- the transition state for diffusion of H into the Al-terminated γ-TiAl(110) surface, indices of the four-atom cell, the most weakly bound atom of an adsorbed layer of 10.2 H atoms/nm² (7 per cell), with the others left on the surface, between its most stable site up to 2.15 Å deep and that 2.15 to 5 Å deep: rev-vdW-DF2 H local-mode frequency, lower of two normal to the migration path, host frozen 1492 cm-1, ν$_⊥$(H) (higher of two modes perpendicular to the path, fixed host) 1812 cm-1
- interstitial H in the Ru(10$\bar{1}$1) subsurface, energetically most favourable site 2.15–4.3 Å into the slab, at 1.5 H atoms per square nanometre: rev-vdW-DF2 frequency ν of the softest of the three localized H modes with the host held fixed 825 cm-1, wavenumber ν̃ of the second highest of three localised hydrogen vibrations in a static lattice 938 cm-1, highest of the three H normal-mode frequencies in a rigid host 966 cm-1
- hydrogen atom adsorbed on the (100) surface of rhodium, H adlayer at 10.4 at./nm² (6 at./cell), energetically preferred site of the most weakly held atom, rest of the layer still on the surface: rev-vdW-DF2 frequency ν of the softest of the three localized H modes with the host held fixed 342 cm-1, wavenumber ν̃ of the second highest of three localised hydrogen vibrations in a static lattice 985 cm-1, highest of the three H normal-mode frequencies in a rigid host 1312 cm-1
- transition state for H diffusion into the ferromagnetic Ni(111) surface, H overlayer of areal density 10.5 nm⁻² (5 atoms per cell), most weakly held atom between its optimal sites on the surface and no more than 2.15 Å beneath it, remainder left adsorbed: rev-vdW-DF2 H local-mode frequency, lower of two normal to the migration path, host frozen 1510 cm-1, ν$_⊥$(H) (higher of two modes perpendicular to the path, fixed host) 1876 cm-1